r2SCAN on r2SCAN+rVV10 geometries predicts that a C atom (in C8H21N2Si; bonded to 3 H and C; one of 6 alike) of reacted SiH2(NHtBu)2 (split into C8H21N2Si (on Si) and H (on Si)) on clean (100) surface of silicon with p(2×2) ordering of buckled dimers (surface coverage 0.42 nm⁻²) (remark: other products may be lower) has a ground-state q_Bader(C) of -0.05 e, a Bader charge on C in the core-hole state, including the charge of the hole of -1.13 e, an extra electrons in the adsorbate's Bader volumes with the core hole relative to the ground state (overestimate of charge transfer) of 0.23 and a max–min spread in initial-state C 1s chemical shifts among like atoms of 0.46 eV.
ωB97M-V/SMD//B3LYP-D4 predicts that silicon nitride Si-N scission by OH⁻ with N(CH₃)₄⁺ (aqueous, cluster model Si(NHSiH₃)(NH₂)₂-NH₂) (3 extra explicit H2O, [preassociated etchant] = 1 M, associative mechanism) (remark: this method missed its lab check) has a reactant complex (RC) electronic energy relative to infinitely separated reactants of -42.3 kJ mol⁻¹, an electronic energy of transition state 1 (silicon–oxygen bond formation) referenced to the infinitely separated reactants of -0.3 kJ mol⁻¹, an electronic energy change from the separated reactants to the first intermediate (adduct) of -42.7 kJ mol⁻¹, an electronic energy change from the isolated reactants to transition state 2 (hydrogen transfer) of -38.8 kJ mol⁻¹, a ΔE_elec of INT2 (adduct) vs. separated reactants of -65.2 kJ mol⁻¹ and an electronic energy change from the isolated reactants to intermediate 3 (adduct) of -60.4 kJ mol⁻¹.
HSE06 predicts that Si substituting for Hf at the (011) twin boundary in monoclinic HfO2 (charge 0, one solute atom per 1.13 nm²) (remark: not checked against measurements) has a min E_seg vs. substitutional solute in bulk HfO₂ (E_seg < 0: segregation favored) of -2.13 eV.
r2SCAN+rVV10//rev-vdW-DF2 predicts that the reaction Ru(hfac)2(CO)2* + O* → Ru(hfac)2(CO)* + CO2* on Ru(0001) precovered with 5.0 O per nm² (1.59 nm² cell, hfac: hexafluoroacetylacetonate) (remark: the same calculation in rev-vdW-DF2 missed its lab check on clean surfaces' barriers; the barrier may be too high, as the path starts above the reactants' lowest state; a lower path, on which other bonds change too, may exist; the clean surface's cell may differ in width) has a transition-state energy relative to that on the clean surface, both referenced to the gas phase of 1.75 eV.
r2SCAN+rVV10 gives a CuInP2S6-type monolayer of CuBiP2S6 in its polar form (the polar form is taken with its dipole pointing up, doped by two symmetric gates, carriers at 300 K, atoms held fixed) (remark: not checked against measurements; rough if the carriers fill a light pocket) an E_F − E_VBM at a hole doping of 10×10¹³ cm⁻² of -20 meV, an E_F − E_VBM at a hole doping of 3×10¹³ cm⁻² of 28 meV, an E_F − E_VBM at a hole doping of 1×10¹³ cm⁻² of 60 meV, a Fermi level relative to the conduction band minimum at an electron density of 1×10¹³ cm⁻² of 3 meV and a Fermi level relative to the conduction band minimum at an electron density of 3×10¹³ cm⁻² of 54 meV.
BEEF-vdW on rev-vdW-DF2 geometries predicts that an ordered monolayer of the carboxylic acid C11H5F17O2 (R-COOH → RCOO* + ½ H2, R = 1H,1H,2H,2H-perfluorodecyl) on clean silver (111) surface (areal density 2.78 nm⁻², 1-molecule supercell) (remark: not checked against measurements) has a grafting energy per molecule from the vapour onto the ungrafted surface (favourable when negative) of -0.92 eV and a work function of the bare surface of 4.65 eV.
r2SCAN molecular dynamics predicts that the recoil ejection of InF from the surface of fluorinated bixbyite In2O3(111), with 10.1 F per nm² (In at z_top − 1.32 Å (z_top = highest atom), InF kicked as one unit along the outward normal with its shared ligands, bonded to the surface via 2 In-O, 3 In-F and 1 F-In, A = 1.78 nm², T = 0 K, 11.77 eV recoil, single trajectory, fragment = kicked atoms + ligands that went with them − any that came off) has a normal kinetic energy of the departing fragment at 14.14 fs of 10.39 eV, a normal kinetic energy of the departing fragment at 26.03 fs of 8.85 eV, a normal kinetic energy of the departing fragment at 41.62 fs of 7.21 eV, a normal kinetic energy of the departing fragment at 57.14 fs of 5.78 eV, a normal kinetic energy of the departing fragment at 75.17 fs of 4.58 eV and a normal kinetic energy of the departing fragment at 95.58 fs of 3.59 eV.
r2SCAN+rVV10 predicts that a gain peak (mostly the umbrella of CH3 bonded to Al) in the infrared difference spectrum (after less before, reacting groups only, field normal to the surface, 20 cm-1 line width) of the step O-SiMe3* + AlMe3 → O-AlMe2* + SiMe4 (earlier: SiMe3(NMe2) binds at O-H and loses NMe2 as HNMe2) on α-cristobalite SiO₂(101) surface with 4.9 single silanol groups per nm² (slab model with a cell area of 1.6 nm²) (remark: such values missed their lab check in r2SCAN+rVV10; the product may have lower forms) has a harm. freq. of 1214 1/cm.
ωB97X-D3(BJ) predicts that a gas-phase intermediate of the ligand exchange HfF₄ + Al(N(CH₃)₂)3 → Hf(N(CH₃)₂)F₃ + Al(N(CH₃)₂)2F (in the singlet state, with the new bonds and those yet to be cleaved) has a r_Al–F (bond formed during the reaction) of 1.80 angstrom and a Mayer bond order of the Al–F bond formed in the reaction of 0.69.
HISS gives substitutional Mg on the Hf site next to H in an interstitial position in ordered Hf₀.₅Zr₀.₅O₂ in Pc (total magnetic moment 1 μB for q = -2 and 0 μB for q = -3) (remark: one charge is never the lowest (negative U); the pair isn't bound at some charges; from an extrapolated curve; such values missed their lab check) an E_rel (q = -3, from the q = -2 geometry) of 3.50 eV.
HSE06 ΔSCF on r2SCAN+rVV10 geometries predicts that an O atom (bonded to H and O) of intact adsorbed H2O2 on bare InP(110) surface (surface coverage 0.68 nm⁻²) (remark: its lab check passed, but had no case like this; at best metastable, as a reacted form is lower; less sure, as electrons probably drifted into a level that the hole pulls down) has an O 1s binding energy (referenced to the vacuum level of the adsorbate-free surface, calibrated to one measured line) of 538.14 eV.
HISS predicts that nitrogen substituting for oxygen near the interface of amorphous HfO₂ on amorphous InGa₃Zn₂O₈ (mixed Ga/Hf coordination (2 Ga, 1 Hf), 1.5 Å inside a-InGa₃Zn₂O₈ from interface 1) (remark: one site in one model; the glass itself may hold the carrier; includes a wider rearrangement of the stack; not converged with the cell's size; the same calculation in HSE06 missed its lab check) has a thermodynamic charge-state transition energy (+1/-1) measured from the valence band top of amorphous InGa₃Zn₂O₈ of 3.30 eV.
rev-vdW-DF2 gives the reaction 3/2 [Cu(Me-amd)]2(g) + 4 Al(CH3)3(g) → Cu3Al(s) + 3 Al(Me-amd)(CH3)2(g) + 6 CH3(g) (Me-amd: N,N'-dimethylacetamidinate) (remark: this method missed its lab check, putting depositions too far uphill) a ΔE_elec of reaction of 4.01 eV, a Gibbs free energy of reaction at 200 °C and 1 bar partial pressure of each gas of 1.19 eV, a Gibbs free energy of reaction at 300 °C and 1 bar partial pressure of each gas of 0.69 eV and a Gibbs free energy of reaction at 400 °C and 1 bar partial pressure of each gas of 0.20 eV.
r2SCAN predicts that Sn on Ga's site next to Zn on Ga's site in beta-Ga2O3 in C2/m (charge 0, on the Ga site with 6 O at 1.94 to 2.07 Å) (remark: such values missed their lab check, which had only other elements) has a ΔE_B(Ga 2p) w.r.t. perfect bulk (initial-state approx., 1 atom, 2.8 Å from defect center) of 0.00 eV, a ΔE_B(Ga 2p) w.r.t. perfect bulk (initial-state approx., 1 atom, 4.0 Å from defect center) of -0.17 eV, a ΔE_B(Ga 2p) w.r.t. perfect bulk (initial-state approx., 1 atom, 4.5 Å from defect center) of -0.26 eV and a ΔE_B(Ga 2p) w.r.t. perfect bulk (initial-state approx., 1 atom, 4.7 Å from defect center) of 0.19 eV.
HSE06 predicts that Se on O's site in rhombohedral YOF in R-3m (with the pure elements as reservoirs) (remark: not checked against measurements) has a formation energy at the VBM for charge state -2 of 17.95 eV, a formation energy at the VBM for charge state -3 of 24.39 eV and a formation energy at the VBM for charge state -4 of 30.96 eV.
RPBE on rescaled r2SCAN geometries predicts that cleavage fracture on a (100) plane decorated with O_N substitutional defects in TiN (titanium(III) nitride) in Fm3̄m (O sheet, 2.79 per nm² or 1 per 4 primitive cells of the plane, charge-balanced cell, separation between atomic planes 2.12 Å apart, outermost atoms Ti and N on either side) (remark: not checked against measurements) has a relaxed ΔW_sep per O atom (bulk-to-surface E_seg, negative if embrittling) of -0.32 eV, a relaxed (W_sep − W_sep,pure)/W_sep,pure of -6.9 % and a relaxed work of separation W_sep (both surfaces combined) of 1.902 J/m2.
TASK on r2SCAN geometries predicts that GaP (space group F-43m) doped with Sn to 1.5×10²¹ cm⁻³ (6.25% substitution of Ga) (without spin-orbit coupling, periodic arrangement of neutral dopant atoms, undoped bulk r2SCAN cell dimensions) (remark: not checked against measurements) has a dopant-induced shift of the lowest CBM sublevel of -0.214 eV, a spectral weight of the lowest CBM-derived level of 78 %, a ΔE of the second-lowest split CBM level (doped minus undoped) of 0.141 eV and a CB-edge spectral weight in the 2nd-lowest split level of 21 %.
PBEsol gives Re5 cluster on freestanding monolayer MoS₂ with one in 16 top S atoms missing (adsorbed without reacting with the surface) (remark: the same calculation in r2SCAN+rVV10 missed its lab check; rests on an intact structure that is metastable against reacting with the surface; the flat form isn't level) a relative energy of the upright or heaped isomer with respect to the flat-lying isomer of -2.21 eV.
r2SCAN+rVV10 gives the etch step (*Ge)(*Si)(*SiH)Ge(OH) + H2O(g) + H2O(g) → (*Ge)(*SiH)Ge(OH)2 + *SiH + H2O(g) (H2O breaking the Ge-Si back bond, with a second H2O as the proton's relay) on H/Si₀.₅Ge₀.₅(100)-(2×1) at a coverage of one H on each dimer atom (initial d(Ge–O) = 1.81 Å, d(Ge–Si) = 2.40 and 2.48 Å, d(Ge–Ge) = 2.45 Å at the reacting Ge, cleaved bond 2.40 Å, cell area 1.22 nm²) (remark: its k-points omit Γ, so the gap may be too wide; one random arrangement of the alloy) a slab LUMO energy vs. vacuum after reaction, with any gas-phase product removed of -3.42 eV.
r2SCAN with HSE06 band edges gives substitutional Nb on the Pb site in ordered PbZr₀.₅Ti₀.₅O₃ in R3m (3a site, 9-fold coordinated by O, average neighbour distance 2.77 Å, at the chemical potentials giving the lowest formation energy, μ_Nb = -4.46 eV and μ_Pb = 0 eV referenced to the elements) (remark: not checked against measurements) a formation energy at the VBM for charge state -1 of 8.40 eV.
HISS predicts that nitrogen substituting for oxygen near the interface of amorphous HfO₂ on amorphous SiO₂ (1.3 Å into the amorphous HfO2 from interface 1, at a site bonded to 3 Hf, Fermi level at the VBM of amorphous HfO2, against N2 molecules and O2 molecules) (remark: one site in one model; includes a wider rearrangement of the stack; not converged with the cell's size; an unsure charge correction; not checked against measurements) has a defect formation energy in charge state +5 of -6.25 eV.
r2SCAN+rVV10 gives the reaction Si-N-H* + Ti(NMe2)4 → Si-N-Ti(NMe2)3* + HNMe2 (next cycle's ligand exchange; following N-H* + SiCl4 → N-SiCl3* + HCl and then N-SiCl3* + NH3 → N-SiCl2(NH2)* + HCl and then N-SiCl2(NH2)* + NH3 → N-SiCl(NH2)2* + HCl and then N-SiCl(NH2)2* + NH3 → N-Si(NH2)3* + HCl; the grafted Si is bonded to one NH of the surface) on (0001)-oriented beta-Si₃N₄ with surface concentrations of 6.0 NH₂/nm2 and 6.0 NH/nm2 (computational cell spanning 1.50 nm^2) (remark: charges from the smooth valence density) a Bader charge Q_B (reacting H, TS) of 0.48 e and a Bader charge Q_B (reacting Ti, TS) of 2.07 e.
optB88-vdW//rev-vdW-DF2 predicts that the Al(C₂H₅)₂I* → Al(C₂H₅)₂* + I* step on Al-terminated D0₂₃-ZrAl₃(110) (remark: the same calculation in rev-vdW-DF2 missed its lab check; no saddle, as the path falls straight to the products; a reactant or product has no intact minimum; further bonds break past the saddle) has a top of the proposed energy profile, with the gas-phase reactant as the zero of energy of -1.70 eV.
TASK on r2SCAN geometries gives fluorine-doped In₂O₃ (Ia-3) containing 4.8×10²⁰ cm⁻³ of substitutional F_O (1.04% of that sublattice) (without spin-orbit coupling, periodic arrangement of neutral dopant atoms, undoped bulk r2SCAN cell dimensions) (remark: not checked against measurements) a doped-to-undoped band velocity ratio at the Fermi surface, corrected for supercell band folding of 1, an unfolded spectral weight at the Fermi level of 99 %, a F contribution to the band at the Fermi level of 0.2 % and a host band weight on the substitution site before doping (at the Fermi surface) of 0.4 %.
G0W0@ωB97X-D3(BJ)//ωB97X-D3(BJ) gives gaseous RhCp(CO)(NCMe) (name: (acetonitrile)(carbonyl)(cyclopentadienyl)rhodium) (remark: not checked against measurements) an electron binding energy of occupied level 7, numbered downward from the highest with degenerate levels taken together of 12.7 eV, an electron binding energy of occupied level 8, numbered downward from the highest with degenerate levels taken together of 13.0 eV, an electron binding energy of occupied level 9, numbered downward from the highest with degenerate levels taken together of 13.2 eV, an electron binding energy of occupied level 10, numbered downward from the highest with degenerate levels taken together of 13.7 eV, an electron binding energy of occupied level 11, numbered downward from the highest with degenerate levels taken together of 14.5 eV and an electron binding energy of occupied level 12, numbered downward from the highest with degenerate levels taken together of 15.7 eV.
PBEsol on HSE06 geometries predicts that a Si dangling bond (backed by two Si and one O) with P in place of the Si (charge -1; spin moment 1 μB; 0.8 Å into the Si from the interface; nearest its centre are P at 0.0 Å, Si at 2.2 Å and Si at 2.2 Å) in a stack of Al₂O₃ film on the Si(001) substrate (remark: atoms' shifts narrowly missed their lab check; one small model of the interface; includes a wider rearrangement of the stack) has an initial-state contribution to the defect-induced Si 2p binding-energy shift ΔE_B of an individual atom 2.2 Å from the defect center (algebraically lower of 2 distinct shifts at that distance) of 0.22 eV, an initial-state Si 2p core-electron binding energy shift (ΔCEBE) induced by the defect on one atom lying 2.2 Å from its centre, the higher in value of 2 classes at that radius of 0.28 eV, a change in initial-state O 1s binding energy caused by the defect at one atom 3.0 Å from its centre of -1.17 eV, a change in initial-state O 1s binding energy caused by the defect at one atom 3.2 Å from its centre of 0.10 eV, a change in initial-state Al 2p binding energy caused by the defect at one atom 3.2 Å from its centre of -0.25 eV and an average initial-state Si 2p BE shift due to the defect for 2 atoms 3.3 Å from its center of -0.14 eV.
r2SCAN-D4//ωB97X-D3(BJ) gives the reactant complex of the gas-phase ligand exchange MoCp2Cl2 + AlCl3 → MoCpCl3 + AlCpCl2 (singlet) (remark: not checked against measurements; spin-contaminated) a ΔH(298 K) relative to separated reactants of -148.2 kJ mol⁻¹.
r2SCAN gives Be on Al's site next to Ga on Al's site in wurtzite AlN in P63mc (charge -1) a N Bader charge (one atom, 1.1 Å from the defect center) of -2.19 e, a N Bader charge (one atom, 2.1 Å from the defect center) of -2.21 e, an average net Bader charge of 2 nitrogen atoms at a distance of 2.4 Å from the defect centre of -2.41 e, an average net Bader charge of 2 aluminum atoms at a distance of 2.6 Å from the defect centre of 2.41 e, an average net Bader charge of 2 aluminum atoms at a distance of 2.7 Å from the defect centre of 2.41 e and an average net Bader charge of 2 nitrogen atoms at a distance of 3.1 Å from the defect centre of -2.22 e.
r2SCAN predicts that a Ga atom (bonded to 4 O; 2.66 Å from the defect) at interstitial H (charge -1; as H on metal; nearest metals Ga at 1.6 Å, In at 2.0 Å, Ga at 2.7 Å, In at 2.7 Å and Ga at 3.3 Å) in amorphous oxide of In and Ga in the atomic ratio 1:1 (remark: such values missed their lab check; a learned potential made the glass; usually not the lowest form at this charge) has a C_Q (e²qQ/h) of ⁷¹Ga of 25.2 MHz and an EFG asymmetry parameter η of 0.53.
r2SCAN+rVV10 predicts that a single Mg adatom on Ta(110) has a d_TS(ad–Ta), shortest, lowest-barrier hop of 2.84 angstrom, an adatom height at the transition state of the easiest hop, relative to the clean surface's outermost atom of 2.38 angstrom, a Bader charge in the transition state (TS) of the easiest hop of 0.98 e and an adatom spin moment magnitude (Hirshfeld) at the lowest-barrier hopping saddle point of 0.00 μB.
HSE06 ΔSCF on r2SCAN geometries gives a Zn atom (neighbours O at 1.94, 1.95 and 1.99 Å; H at 1.63 Å; nearest metal Zn at 3.00 Å; 1.64 Å from the defect) at an O vacancy holding two H (charge 0; as two H on metals; the missing O was bonded to 4 Zn; nearest metals Zn at 1.9 Å, Zn at 1.9 Å, Zn at 2.3 Å, Zn at 2.4 Å and Zn at 3.1 Å) in amorphous oxide of In and Zn in the atomic ratio 1:5 (remark: not checked against measurements; a learned potential made the glass) a Zn 2p XPS binding energy shift vs. the mean over Zn atoms in the defect-free film of -0.23 eV.
HSE06 gives substitutional N on the O site next to substitutional Y on the Zr site in monoclinic zirconium(IV) oxide in P2₁/c (charge -1, spin 1/2, on the O site with 4 Zr at a mean 2.21 Å, about C1 symmetry, nucleus: Y with 6 O at 2.15 to 2.34 Å and 1 N at 2.46 Å, part of the defect, 2.46 Å from the atom with the most spin) (remark: this charge is never the stable one) a Voronoi spin population of the atom of 0.032 electrons, a PAW-sphere s spin population of the atom of 0.002 electrons, a net p-electron spin within the atom's projector augmented-wave sphere of 0.026 electrons, a d-orbital spin population in the atom's PAW sphere of 0.029 electrons and a f-projected spin magnetization within the atom's PAW sphere of 0.007 electrons.